DFT results

Within r²SCAN on HSE06 geometries, Ba on Hf's site next to Ti on Hf's site in monoclinic HfO2 (P21/c) (charge -1, spin 1/2, about C1 symmetry) (remark: this charge is never the stable one) is found to have a spin population summed over all Ba atoms of 0.01 electrons, a spin population summed over all Hf atoms of -0.02 electrons, a spin population summed over all O atoms of 1.01 electrons and a spin population summed over all Ti atoms of 0.00 electrons.